Pt₃TeS₅ [Cm, no. 8] / BEEF-vdW (remark: doubtful: it relaxed to a cell whose proportions differ from the given one's by over 8%) / energy of formation -0.34 eV per atom
HfCo4Pt [F-43m] / HSE06 hybrid DFT / calculated band gap 0.00 eV
Sc4Bi3SbSe4 [I4mm] / PET-OMat-S (machine-learned potential) / volume 25.5 Å³ per atom
NaLiTe [Pnma, no. 62] / r2SCAN meta-GGA (remark: without LO-TO splitting) / top optical phonon 328 cm⁻¹